Calculated properties

the reaction SiBrI* → SiBr* + I* on Si-terminated Mo3Si(110) by optB88-vdW//rev-vdW-DF2 (remark: not checked against measurements) -> reaction energy (each species adsorbed separately) -0.11 eV
reaction Ru(acac)2(CO)2(g) → Ru(s) + 11/2 C(s) + 3 CO2(g) + 7/2 CH4(g), acac: acetylacetonate by r2SCAN+rVV10//rev-vdW-DF2 (remark: this method missed its lab check, putting depositions too far uphill) -> electronic reaction energy -2.85 eV, reaction free energy with each gas at 1 bar (200 °C) -6.47 eV, reaction free energy with each gas at 1 bar (300 °C) -7.16 eV, reaction free energy with each gas at 1 bar (400 °C) -7.82 eV